[DD-PBE0 on HSE06 geometries] MgO, Ga_{Mg} center, charge 0, spin 1/2, about Oh symmetry, nucleus: Mg with 6 O at 2.10 Å, 5.95 Å from the atom with the most spin, mean of 12 alike (remark: this charge is never the stable one): e²qQ/h for ²⁵Mg = -0.16 MHz, site spin magnetisation (Voronoi-cell integration) = 0.001 electrons